[RPBE//rev-vdW-DF2] the reaction Rh(cod)Cp(g) + 69/4 O2(g) → Rh(s) + 13 CO2(g) + 17/2 H2O(g), cod: 1,5-cyclooctadiene (remark: this method missed its lab check, putting depositions too far uphill): electronic contribution to the reaction energy = -71.04 eV, ΔG_rxn (200 °C, each gas at 1 bar) = -72.72 eV, ΔG_rxn (300 °C, each gas at 1 bar) = -73.15 eV, ΔG_rxn (400 °C, each gas at 1 bar) = -73.60 eV
[optB88-vdW//rev-vdW-DF2] reaction Ru(PhEt)(chd)(g) + 8 NH3(g) → Ru(s) + C6H6(g) + 8 HCN(g) + 14 H2(g), PhEt: ethylbenzene, chd: 1,3-cyclohexadiene (remark: this method missed its lab check, putting depositions too far uphill): electronic contribution to the reaction energy = 16.25 eV, ΔG_rxn (200 °C, each gas at 1 bar) = 3.94 eV, ΔG_rxn (300 °C, each gas at 1 bar) = 2.05 eV, ΔG_rxn (400 °C, each gas at 1 bar) = 0.13 eV
[optB88-vdW//rev-vdW-DF2] the reaction Mo(PhEt)2(g) + 32 N2O(g) → Mo(s) + 16 CO2(g) + 10 H2(g) + 32 N2(g), PhEt: ethylbenzene (remark: this method missed its lab check, putting depositions too far uphill): electronic contribution to the reaction energy = -74.23 eV, ΔG_rxn (200 °C, each gas at 1 bar) = -94.24 eV, ΔG_rxn (300 °C, each gas at 1 bar) = -97.75 eV, ΔG_rxn (400 °C, each gas at 1 bar) = -101.33 eV